- hydroxylated α-cristobalite SiO$_2$(101) (single silanols, 4.9 OH/nm²), band of the O-H stretch of weakly hydrogen-bonded OH bonded to Si (the lower in wavenumber of 2 such; one mode per cell) at the reacting site before the step Hf-O-H* + ZrCl4 → Hf-O-ZrCl3* + HCl (earlier: HfCl4 binds at O-H and loses Cl as HCl, then H2O replaces the grafted group's Cl with OH, releasing HCl (three times)), cell area 1.6 nm²: r²SCAN+rVV10 mean length of the stretching bonds 0.969 Å, Cartesian force constant between the bond's two atoms (along the bond) 46.8 eV/Å², hydrogen-bond length from H to O 2.29 Å
- otherwise hydrogen-terminated Si(110) surface, band of the Si-H stretch of SiH bonded to three Si (2 modes per cell) at the reacting site after the step SiH2Cl2(g) → SiH2Cl* + Cl* (at two bonded surface atoms (bare Si and bare Si)), cell area 1.3 nm²: DFT-PBEsol (remark: the product may have lower forms) mean length of the stretching bonds 1.506 Å